{"compound": "GaScAlN3", "space_group": "Imm2", "method": "LDA", "formation energy [eV/atom]": -1.36}
{"compound": "PbSnS3", "space_group": "R3m, no. 160", "method": "PET-OMat-S (machine-learned potential)", "remark": "doubtful: it includes the strain energy of another functional's geometry", "formation energy [eV/atom]": -0.34}
{"compound": "MgAu2P", "space_group": "Cmcm, no. 63", "method": "GGA-PBEsol", "formation energy [eV/atom]": -0.23}
{"compound": "B8 barium monoxide", "method": "r²SCAN", "formation energy [eV/atom]": -2.69, "lab value": "BaO (Fm-3m): formation enthalpy -548 kJ/mol, or -2.84 eV/atom (298.15 K)"}